We ran r²SCAN+rVV10 on the reaction N-Hf(NMe2)3* + NH3 + NH3 → N-Hf(NH2)(NMe2)2* + HNMe2 + NH3 (co-reactant's ligand exchange; following N-H* + Hf(NMe2)4 → N-Hf(NMe2)3* + HNMe2; the grafted Hf is bonded to one NH and one NH2 of the surface) on β-Si3N4(0001) with 6.0 NH2 and 6.0 NH per nm² (1.50 nm² cell) and found that its new Hf-N bond length in the product is 2.04 Å.

We ran r²SCAN+rVV10 on the reaction N-H* + Hf(OiPr)4 → N-Hf(OiPr)3* + iPrOH (Hf(OiPr)4 = tetraisopropoxohafnium) on AlN(0001), with NH2 on three in four of the top Al atoms and NH3 on the rest (1.00 nm² cell) (remark: the polar slab has an unscreened field) and found that its newly formed Hf-N bond length in the product is 2.29 Å.